Si(100)-(2×1):Cl with one Cl per dimer atom, reaction MoCl5 → MoCl4* + Cl* (opening one of the surface's Si-Si bonds), cell footprint 1.18 nm² by r²SCAN+rVV10 (remark: the path runs on past a lower product) => length of the new Mo-Si bond in the product 2.60 angstrom, length of the new Cl-Si bond in the product 2.14 angstrom